CsRb3Zn2Sn2 (Pm), Al substituting for Zn, 1 in 8 by vdW-DF2 (remark: doubtful: the moment doesn't fit the electron count, so bands are partly filled on this k-mesh) -> net spin moment of the cell 0.750 μB, largest spin moment on one atom 0.040 μB
C$_3$N (Cmmm), neutral antisite carbon on the nitrogen sublattice, 32-atom cell by DFT-LDA (remark: doubtful) -> net spin moment of the cell 0.000 μB
AuGaSe$_2$ (Pna2$_1$), (010) surface, 8.5 Å film by DFT-LDA -> electron affinity 4.0 eV
AuAsS (Pca21) by r2SCAN+D3(BJ) -> formation energy -0.1 eV per atom
Ba$_2$Pt$_5$Cu$_5$ (Pmmm), neutral platinum vacancy (next to 4 Cu and 4 Pt), 24-atom cell, from the pure elements by vdW-DF3-opt2 (remark: doubtful: it includes the strain energy of another functional's geometry) -> formation energy 1.8 eV
Ge$_2$CSn$_3$Si$_2$ (Cm) by GFN1-xTB (tight binding) -> bulk modulus 82 GPa
Ba5Ga5Sn (P-6m2), Sr substituting for Ba (14-fold site), 1 in 15 by DFT (PBEsol) -> substitution energy 0.1 eV
Cd6SSe4Te (C2) by Stillinger-Weber (force field) -> lowest optical phonon at the zone centre (negative if imaginary) 80.84 cm⁻¹
PuBi (Fm-3m), La substituting for Pu, 1 in 16 by DFT (PBEsol) -> density of states within about 0.4 eV of the Fermi level 3.635 states/eV per atom, spin polarisation near the Fermi level 92.44 %, net spin moment of the cell 76.16 μB, largest spin moment on one atom 4.960 μB
CrGaB$_2$O$_6$ (R$\bar{3}$) by EV93 -> largest spin moment on one atom 2.864 μB
Hf3GaN (Cmcm), (110) surface, 12.7 Å film by r2SCAN meta-GGA -> mean distance to the nearest neighbour 2.301 Å, distance between the film's outermost nuclei 11.59 Å, shortest distance between two atoms 2.050 Å
1T-TiSe$_2$ (P$\bar{3}$m1) by r2SCAN+rVV10 (remark: doubtful: the average over energy may be far from the value at the Fermi level itself, and can even change the other way) -> density of states within about 0.4 eV of the Fermi level 0.290 states/eV per atom
Ni$_3$CuAl$_4$ (Im$\bar{3}$m), neutral nickel vacancy, 32-atom cell by HSE06 hybrid DFT -> density of states within about 0.4 eV of the Fermi level 0.259 states/eV per atom
ZnSiPAs (I212121), Ge substituting for As, 1 in 8 by r2SCAN meta-GGA -> lattice constant a 5.453 Å, lattice constant b 5.485 Å, lattice constant c 10.80 Å, mean distance from the doped site to its 4 nearest neighbours 2.405 Å, change in volume per atom 0.180 %
MnTiF$_6$ (Fm$\bar{3}$m), neutral helium at an interstitial site, 32-atom cell by LDA+U -> net spin moment of the cell 20 μB, largest spin moment on one atom 4.636 μB
Y$_2$Hf$_3$Zn$_2$ (R3m), aluminum atom occupying a zinc lattice site (next to 4 Hf, 4 Y and 3 Zn), 1 in 8 by TM -> density of states within about 0.4 eV of the Fermi level 0.718 states/eV per atom